Computed values

HSE06 ΔSCF on r²SCAN+rVV10 geometries gives a surface Hf atom (bonded to 6 O, and to Cl of the adsorbate; 1.3 Å below the adsorbate-free surface's top heavy atom) beside reacted Si(nPr)Cl3 (split into C3H7Cl2Si (on O) and Cl (on Hf)) on amorphous HfO2 with 6.7 OH groups/nm² (surface coverage 0.84 nm⁻²) (remark: its lab check passed, but had no case like this; one small patch, and a learned potential made the glass; its calibration, in a metal, may not carry over; other products may be lower; less sure for a transition metal in a compound) a core-level Hf 4f7/2 binding energy (from the vacuum level of the adsorbate-free surface, calibrated to one measured line) of 21.49 eV.